{"formula": "rhombohedral BC3N(0001) surface", "sg": "No. 166", "xc": "r²SCAN", "surface formation energy [J m⁻²]": 0.1}